Calculations on the FeRu2(CO)12 crystal (molecular crystal, space group Aea2, 4 formula units per primitive cell) with rev-vdW-DF2 yield a shortest O···O contact between neighboring molecules of 3.01 angstrom and a shortest intermolecular Ru···O distance of 3.67 angstrom.

With rev-vdW-DF2, we obtain for the Ru3(CO)10(NO)2 crystal (P21/c phase, molecular solid, 4 formula units in each primitive cell) (remark: the crystal wasn't fully relaxed) a shortest O···O contact between neighboring molecules of 2.90 angstrom and a shortest intermolecular Ru···O distance of 3.63 angstrom.